Calculated properties

With r²SCAN, we obtain for Ga2AuRh4Cr (P4/mmm, no. 123) an average atomic basin volume of chromium from Bader analysis of 9.4 Å3, an average atomic basin volume of rhodium from Bader analysis of 15.8 Å3, an average atomic basin volume of gold from Bader analysis of 17.4 Å3 and an average atomic basin volume of gallium from Bader analysis of 11.3 Å3.

With r²SCAN, we obtain for Hg6K (Pnma, no. 62) an average atomic basin volume of potassium from Bader analysis of 21.8 Å3 and an average atomic basin volume of mercury from Bader analysis of 29.8 Å3.

Calculations on La-123 (P4mm, no. 99) with r²SCAN yield an average atomic basin volume of barium from Bader analysis of 22.2 Å3, an average atomic basin volume of lanthanum from Bader analysis of 17.0 Å3, an average atomic basin volume of copper from Bader analysis of 10.6 Å3 and an average atomic basin volume of oxygen from Bader analysis of 12.3 Å3.

Calculations on Ba2AuZnGe2 (P-6m2) with r²SCAN yield an average atomic basin volume of barium from Bader analysis of 28.4 Å3, an average atomic basin volume of gold from Bader analysis of 29.5 Å3, an average atomic basin volume of zinc from Bader analysis of 22.4 Å3 and an average atomic basin volume of germanium from Bader analysis of 29.9 Å3.

Calculations on D019 MoRh3 (P63/mmc) with r²SCAN yield an average atomic basin volume of molybdenum from Bader analysis of 12.5 Å3 and an average atomic basin volume of rhodium from Bader analysis of 14.5 Å3.

With r²SCAN, we obtain for In2Pt5S6 (P21/c, no. 14) an average atomic basin volume of platinum from Bader analysis of 20.3 Å3, an average atomic basin volume of indium from Bader analysis of 24.9 Å3 and an average atomic basin volume of sulfur from Bader analysis of 19.6 Å3.

Calculations on Sc4RhTe (Pnma) with r²SCAN yield an average atomic basin volume of scandium from Bader analysis of 14.1 Å3, an average atomic basin volume of rhodium from Bader analysis of 35.8 Å3 and an average atomic basin volume of tellurium from Bader analysis of 37.3 Å3.

With r²SCAN, we obtain for Ga2Ba2Ge2P (C2/m, no. 12) an average atomic basin volume of barium from Bader analysis of 27.5 Å3, an average atomic basin volume of gallium from Bader analysis of 19.0 Å3, an average atomic basin volume of germanium from Bader analysis of 27.4 Å3 and an average atomic basin volume of phosphorus from Bader analysis of 31.2 Å3.

Calculations on Sn2Sc6Sb (P-62m, no. 189) with r²SCAN yield an average atomic basin volume of scandium from Bader analysis of 14.7 Å3, an average atomic basin volume of tin from Bader analysis of 42.5 Å3 and an average atomic basin volume of antimony from Bader analysis of 41.5 Å3.

With r2SCAN+rVV10, we obtain for MnUTe3 (Cmcm) an average atomic basin volume of manganese from Bader analysis of 13.4 Å3, an average atomic basin volume of uranium from Bader analysis of 22.6 Å3 and an average atomic basin volume of tellurium from Bader analysis of 34.9 Å3.

Calculations on C22H22N4 (P-1, no. 2) with r2SCAN+rVV10 yield an average atomic basin volume of carbon from Bader analysis of 9.9 Å3, an average atomic basin volume of hydrogen from Bader analysis of 6.2 Å3 and an average atomic basin volume of nitrogen from Bader analysis of 15.3 Å3.

With r2SCAN+rVV10, we obtain for PdCs2Br3F (Amm2, no. 38) an average atomic basin volume of cesium from Bader analysis of 36.3 Å3, an average atomic basin volume of palladium from Bader analysis of 23.5 Å3, an average atomic basin volume of bromine from Bader analysis of 38.0 Å3 and an average atomic basin volume of fluorine from Bader analysis of 15.9 Å3.

Calculations on Tl2Cu(SeO4)2·6H2O (P21/c, no. 14) with r2SCAN+U yield an average atomic basin volume of thallium from Bader analysis of 31.1 Å3, an average atomic basin volume of copper from Bader analysis of 9.3 Å3, an average atomic basin volume of hydrogen from Bader analysis of 1.7 Å3, an average atomic basin volume of selenium from Bader analysis of 8.7 Å3 and an average atomic basin volume of oxygen from Bader analysis of 17.4 Å3.

Calculations on CaScAu2 (P4/mmm) with r²SCAN yield an average atomic basin volume of calcium from Bader analysis of 14.0 Å3, an average atomic basin volume of scandium from Bader analysis of 10.9 Å3 and an average atomic basin volume of gold from Bader analysis of 30.3 Å3.

With r2SCAN+rVV10, we obtain for BaIn2Se4 (Fddd) an average atomic basin volume of barium from Bader analysis of 27.8 Å3, an average atomic basin volume of indium from Bader analysis of 20.3 Å3 and an average atomic basin volume of selenium from Bader analysis of 36.5 Å3.

Calculations on Y4NiZn3 (P4/mmm) with r²SCAN yield an average atomic basin volume of yttrium from Bader analysis of 17.1 Å3, an average atomic basin volume of nickel from Bader analysis of 25.0 Å3 and an average atomic basin volume of zinc from Bader analysis of 26.7 Å3.